Simulation summary

Task: estimate the r2SCAN result for TaRhNi4 [F-43m] (+0.75% biaxial strain in the (001) plane).
Answer: V/N 12.0 Å³ per atom